| formula | symmetry | system | method | remark | result |
|---|---|---|---|---|---|
| Cu2ZnGeTeS3 | P1 | temperature: 300 | Boltzmann equation in r2SCAN | - | mean lattice thermal conductivity at 300 K by the Boltzmann equation in r2SCAN 6.15 W/(m K); lattice thermal conductivity in its worst direction at 300 K by the Boltzmann equation in r2SCAN 5.75 W/(m K); ratio of the best direction's lattice thermal conductivity to the worst's at 300 K by the Boltzmann equation in r2SCAN 1.14; mean width of the phonons, as a share of their frequency, at 300 K by the Boltzmann equation in r2SCAN 2.80 %; share of the lattice thermal conductivity that is tunnelling between modes at 300 K by the Boltzmann equation in r2SCAN 1.77 % |
| Ti2Mn | I4/mmm | - | r²SCAN | - | density 5.66 g/cm³; energy above competing phases 25 meV/atom; cohesive energy 4.26 eV/atom; states at Fermi level 0.68 per eV per atom |
| BiSc3S6 | P2_1/m | - | HSE06 | - | calculated least direct gap 2.43 eV; density 4.27 g/cm³; energy above competing phases 49 meV/atom |
| La2SnSe | I4_1/amd | - | HSE06 | without scattering by electrons; metallic, and in good metals electrons carry most of the heat; the lattice part leaves out scattering by electrons, so may be too high | lattice thermal conductivity along a at 300 K by the Boltzmann equation in HSE06 10.70 W/(m K); lattice thermal conductivity along b at 300 K by the Boltzmann equation in HSE06 10.70 W/(m K); lattice thermal conductivity along c at 300 K by the Boltzmann equation in HSE06 8.16 W/(m K); mean lattice thermal conductivity with one isotope of each element at 300 K by the Boltzmann equation in HSE06 10.07 W/(m K); lattice thermal conductivity in its best direction at 300 K by the Boltzmann equation in HSE06 10.70 W/(m K) |
| CsPrMnTe3 | Cmcm | - | r2SCAN+rVV10 | - | bulk modulus 20 GPa |
| Fe5Sn | P-3m1 | - | PBEsol | - | volume 12.4 Å³/atom |
| A-site-ordered perovskite AgCu3V4O12 | - | - | r2SCAN+U | - | net magnetic moment 0.00 μB/atom |
| TiNb2C2 | C2/c | - | r²SCAN | - | formation energy -0.70 eV/atom |
| TlCuTiS3 | P2_1/m | - | HSE06 | - | calculated least direct gap 1.10 eV |
| tetragonal Rb2KScF6 | - | - | HSE06 with independent particles, at long wavelengths | - | long-wave birefringence by independent particles on HSE06's bands 0.002; long-wave refractive index by independent particles on HSE06's bands 1.42 |
| CuPO4 | C2/c | - | r2SCAN+rVV10 | - | largest acousto-optic figure of merit for longitudinal sound 25.62 10⁻¹⁵ s³/kg; largest Brillouin figure n⁷p²/ρv 962 10⁻⁹ m² s/kg; change of the mean refractive index with pressure 7.40 10⁻³ per GPa; largest stress-optic coefficient 90.25 per TPa |
| LuAgSe2 | P212121 | - | Boltzmann equation in r2SCAN | - | share of the lattice thermal conductivity that is tunnelling between modes at 300 K by the Boltzmann equation in r2SCAN 26.14 %; ratio of the best direction's lattice thermal conductivity to the worst's at 300 K by the Boltzmann equation in r2SCAN 1.15; lattice thermal conductivity in its worst direction at 300 K by the Boltzmann equation in r2SCAN 0.76 W/(m K); mean width of the phonons, as a share of their frequency, at 300 K by the Boltzmann equation in r2SCAN 5.88 %; mean lattice thermal conductivity at 300 K by the Boltzmann equation in r2SCAN 0.83 W/(m K) |
| La3BiO6 | R-3 | temperature: 300 | Boltzmann equation in PBEsol | - | mean lattice thermal conductivity at 300 K by the Boltzmann equation in PBEsol 2.63 W/(m K); lattice thermal conductivity in its worst direction at 300 K by the Boltzmann equation in PBEsol 2.38 W/(m K); ratio of the best direction's lattice thermal conductivity to the worst's at 300 K by the Boltzmann equation in PBEsol 1.16; mean width of the phonons, as a share of their frequency, at 300 K by the Boltzmann equation in PBEsol 4.82 %; share of the lattice thermal conductivity that is tunnelling between modes at 300 K by the Boltzmann equation in PBEsol 22.62 % |
| LaGaTeO6 | P-31c | - | Boltzmann equation in r2SCAN | - | share of the lattice thermal conductivity that is tunnelling between modes at 300 K by the Boltzmann equation in r2SCAN 5.07 %; ratio of the best direction's lattice thermal conductivity to the worst's at 300 K by the Boltzmann equation in r2SCAN 1.27; lattice thermal conductivity in its worst direction at 300 K by the Boltzmann equation in r2SCAN 5.92 W/(m K); mean width of the phonons, as a share of their frequency, at 300 K by the Boltzmann equation in r2SCAN 1.51 %; mean lattice thermal conductivity in r2SCAN at 300 K 6.98 W/(m K) |
| Li4La3Sb4 | Immm | (011) surface | r2SCAN+rVV10 | - | surface energy 0.73 J/m2 |
| Li2ZnGeO4 (lithium zinc germanate) | Pc | - | r²SCAN | - | Debye mean of the sound speeds 3.68 km/s; highest sound speed in any direction 6.34 km/s; lowest sound speed in any direction 3.08 km/s; acoustic impedance of a polycrystal 25.1 MRayl; least lattice thermal conductivity at 300 K by Cahill's model 1.21 W/(m K) |
| AgCuHgSnTe4 | I-4 | - | r²SCAN | - | density 6.49 g/cm³; energy above competing phases -2 meV/atom; cohesive energy 2.63 eV/atom |
| Ti3VN4 | Pm-3m | double counting: fixed, bands: r2scan, kelvin: 600, wavelength: 5000 | r2SCAN+DMFT at 600 K with no U on the anions and a fixed double counting, paramagnetic, from the conductivity under 0.5 eV | - | plasma energy of the conductivity under 0.5 eV by DMFT 5.93 eV |
| Pr5Pd2Bi | I4/mcm | - | r2SCAN+rVV10 | - | mean ε2 of the transitions between bands from 800 to 2500 nm 42.7; mean absorption of a small sphere in water from 700 to 1350 nm 6.01 μm² per μm³; mean absorption of a small sphere in water from 400 to 700 nm 19.8 μm² per μm³ |
| SrBiMn2O6 | I4mm | - | r2SCAN+rVV10 | - | mean ε2 of the transitions between bands from 800 to 2500 nm 2.9; mean absorption of a small sphere in water from 700 to 1350 nm 18.3 μm² per μm³; mean absorption of a small sphere in water from 400 to 700 nm 8.0 μm² per μm³ |
| CaCdSn | P-62m | - | r²SCAN | - | formation energy -0.58 eV/atom |
| SrZn2P2 | P-3m1 | - | r2SCAN+rVV10 | - | bulk modulus 72 GPa |
| SrZrP2 | R-3m | - | r²SCAN | - | free path beyond which half of the heat is carried at 300 K by the Boltzmann equation in r2SCAN 28.4 nm; share of the heat-carrying phonons' scattering that is by four-phonon collisions at 300 K by the Boltzmann equation in r2SCAN 6.2 %; rise in the lattice thermal conductivity in r2SCAN at 300 K with one isotope of each element 2.4 % |
| chalcopyrite BeSiAs2 | - | - | r2SCAN+rVV10 | - | lattice thermal conductivity along a at 300 K by the Boltzmann equation in r2SCAN 126.56 W/(m K); lattice thermal conductivity along b at 300 K by the Boltzmann equation in r2SCAN 126.56 W/(m K); lattice thermal conductivity along c at 300 K by the Boltzmann equation in r2SCAN 129.57 W/(m K); free path beyond which half of the heat is carried at 300 K by the Boltzmann equation in r2SCAN 397.9 nm; mean lattice thermal conductivity with one isotope of each element at 300 K by the Boltzmann equation in r2SCAN 128.76 W/(m K); share of the heat-carrying phonons' scattering that is by four-phonon collisions at 300 K by the Boltzmann equation in r2SCAN 14.0 % |